Computed values

With r2SCAN+rVV10, we obtain for the (0 0 1) AcKSbH surface (#129) a surface formation energy of 0.22 J/m². Calculations on the (0001) Cu₂La₄S₃ surface (#164) with GGA-PBE yield a surface formation energy of 1.03 J/m². With r²SCAN, we obtain for the (10-11) ordered W₀.₅Mo₀.₅B₃ surface (#160) a surface formation energy of 2.84 J/m². Calculations on the (100) surface of Ga4Si (F-43m) with r2SCAN+rVV10 yield a surface formation energy of 0.88 J/m². With r2SCAN+rVV10, we obtain for the (0001) InLuSe₂ surface (#166) a surface formation energy of 0.23 J/m². With GGA-PBE, we obtain for the (3 3 1) fluorite-type plumbic oxide surface a surface formation energy of 0.26 J/m². Calculations on the (10-17) TaNaN₂ surface (#166) with r²SCAN yield a surface formation energy of 1.06 J/m². With r²SCAN, we obtain for the (10-12) Ga₄Nb₅ surface (#193) a surface formation energy of 2.18 J/m². With r²SCAN, we obtain for the (1 0 0) Ni₂MgLa₂ surface (#127) (non-spin-polarized) (remark: perhaps lowered by a distortion) a surface formation energy of 0.97 J/m². Calculations on the (1 0 5) Hg₂Zr₃H₄ surface (#139) with r2SCAN+rVV10 yield a surface formation energy of 1.35 J/m². With r²SCAN, we obtain for the (11-20) CuLuS₂ surface (#156) a surface formation energy of 0.81 J/m². With r2SCAN+rVV10, we obtain for the (110) surface of ScPdAs (P4/nmm) a surface formation energy of 1.33 J/m².